{"compound": "Zr(N(CH3)2)3Cp adsorbed on Al-terminated D023-ZrAl3(110)", "method": "rev-vdW-DF2", "remark": "this method missed its lab check", "energy of formation from gaseous Zr(N(CH3)2)3Cp [eV]": -1.64, "formation energy relative to Zr(s), CH4(g), NH3(g) and H2(g) [eV]": 7.50}
{"compound": "near-interfacial C_i defect in the Al2O3-on-4H-SiC(0001) structure", "system": "4.0 Å into the amorphous Al2O3 from interface 2, the C face, (000-1), of 4H-SiC against Al2O3, bonded to 1 Al + 2 O at charge +2, bonded to 5 Al at charge -4, Fermi level at the VBM of 4H-SiC, against graphite", "method": "HSE06", "remark": "one site in one model; includes a wider rearrangement of the stack; the defect moves or rebonds away from this site; its depth differs with its charge; not checked against measurements", "ΔH_f (q = -4) [eV]": 13.23}